Al6P3As2Sb (Cm), neutral Sb-on-Al antisite (site 2 of 6), 72-atom cell, from the pure elements / optB88-vdW (remark: doubtful: it includes the strain energy of another functional's geometry) / formation energy: 3.09 eV
ScZrSi (P-62m, No. 189), Sc_Si^0 (next to 6 Sc and 3 Zr), vs. pure elements, 27 atoms/cell / HSE06 (remark: doubtful: it includes the strain energy of another functional's geometry) / formation energy: 3.96 eV
Rh3Ge2 (P-3m1, No. 164), V_Rh^0 (12-fold site), 30-atom cell, Ge-rich growth conditions / HSE06 (remark: doubtful: it includes the strain energy of another functional's geometry) / formation energy: 0.79 eV
Rb2IrF6 (Fm-3m, No. 225), V_Rb^0, vs. pure elements, 36 atoms/cell / r²SCAN (remark: doubtful: the run may have ended in a false, metastable or unconverged electronic or spin state) / formation energy: 5.01 eV
La2Cu3Ga6 (P31m, No. 157), V_Ga^0 (3-fold site), vs. pure elements, 33 atoms/cell / HSE06 (remark: doubtful: it includes the strain energy of another functional's geometry) / formation energy: 1.87 eV
AgCu2 (Fd-3m, No. 227), V_Cu^0, 24-atom cell, Ag-rich growth conditions / SCAN (remark: doubtful: it includes the strain energy of another functional's geometry) / formation energy: 1.08 eV
Ti4GaC2S (P-6m2, No. 187), V_Ti^0 (site 1 of 2), vs. pure elements, 32 atoms/cell / HSE06 (remark: doubtful: it includes the strain energy of another functional's geometry) / formation energy: 4.95 eV
aluminum sulfide (I4_1md, No. 109), V_S^0 (2-fold site), 40-atom cell, S-rich growth conditions / r²SCAN / formation energy: 3.56 eV
Sr2MgCu3As4 (P-4m2, No. 115), V_Mg^0, vs. pure elements, 40 atoms/cell / r2SCAN+SOC (remark: doubtful: it includes the strain energy of another functional's geometry) / formation energy: 1.81 eV
ZrMoN2 (R-3, No. 148), V_Mo^0 (site 2 of 2), vs. pure elements, 48 atoms/cell / HSE06 (remark: doubtful: it includes the strain energy of another functional's geometry) / formation energy: 1.33 eV
InGa2N2As (P3m1, No. 156), N_As^0 (site 1 of 2), vs. pure elements, 48 atoms/cell / r²SCAN / formation energy: -0.62 eV
CaPt2Ga2 (P4/nmm), neutral Ga-on-Ca antisite, 30-atom cell, from the pure elements / r²SCAN / formation energy: 2.75 eV
MnIrCoAl (F-43m, No. 216), V_Al^0, vs. pure elements, 32 atoms/cell / PET-OMat-S (machine-learned potential) / formation energy: 3.81 eV
Y4CNS2 (P-3m1), neutral C-on-S antisite, 32-atom cell, from the pure elements / OFR2 (remark: doubtful: it includes the strain energy of another functional's geometry) / formation energy: 5.01 eV
H2Cd2O3, V_H^0 in a sheet, vs. pure elements, 28 atoms/cell / HSE06 (remark: doubtful: it includes the strain energy of another functional's geometry) / formation energy: 3.09 eV
La3RhAg2In3 (P31m, No. 157), V_La^0, vs. pure elements, 27 atoms/cell / SevenNet-0 (machine-learned potential) / formation energy: 2.13 eV